Crystal  Space group  System  Theory  Remark  Result
Zr3In2Al  P4/mmm  -  BEEF-vdW  -  density of states within about 0.2 eV of the Fermi energy 0.761 states/eV per atom
WTi2CaO8 (100)  C2/m, #12  3.5 Å slab  PET-OMAD-S (machine-learned potential)  -  surface formation energy 1.60 J/m²
TiMo6Co  C2/m  neutral Co-on-Mo antisite (next to 2 Co, 10 Mo and 2 Ti), 24-atom cell, from the pure elements  r2SCAN+rVV10  doubtful: it includes the strain energy of another functional's geometry  energy of formation 0.38 eV
A15 IrNb3  -  Sc-on-Nb substitution, substituted fraction x = 1/24  PBEsol  -  cell length a 5.117 Å; mean dopant–neighbour distance over the 14 closest atoms 2.986 Å; relative change in volume per atom 0.280 %
In4GeS3 (100)  Pmmn, #59  11.1 Å slab  r2SCAN+SOC  doubtful: it includes the strain energy of another functional's geometry  surface formation energy 0.30 J/m²
H2MoO3Cl2  Pmn2_1, #31  -  r2SCAN+rVV10  -  theoretical largest energy gap near the Fermi level 2.535 eV; theoretical occupied-unoccupied gap 2.535 eV
MgCuAs  P63mc  (10-10) surface, 10.6 Å film  HSEsol  -  IP 4.52 eV
Ba3TiFe2O9  P-3m1  Zn substituting for Fe (site 3 of 3), 1 in 4  PBEsol  -  ΔE_sub 0.47 eV